Simulation summary

mBEEF predicts that orthorhombic CsH₂I [Pmmn] (+2.4% (001) biaxial strain, out-of-plane dimension fixed) has a calculated Eg^dir of 5.166 eV.
r2SCAN meta-GGA predicts that CrB-type VB has a D(E) averaged from about 0.2 eV below to about 0.2 eV above EF of 0.282 states/eV per atom, a Fermi velocity averaged over the Fermi surface of 4.151 10⁵ m/s, a Hill-averaged shear modulus GH of 246.1 GPa, a Young's modulus (Voigt–Reuss–Hill average) of 574.1 GPa, a Poisson's ratio (Voigt–Reuss–Hill average) of 0.166 and a longitudinal wave speed cL in a polycrystal of 10.38 km/s.
GFN1-xTB (tight binding) predicts that rhombohedral ordered InAs₀.₇₅Sb₀.₂₅ [R3m] (-1.5% (0001) biaxial strain, out-of-plane dimension fixed) has a frequency of the lowest Γ-point optical mode (negative values denote imaginary frequencies) of -28.11 cm-1.
HSE06 hybrid DFT gives ScPdCuGe2 [I-4m2] (-2.4% biaxial strain in the (001) plane) a mean atomic volume of 16.1 A^3/atom.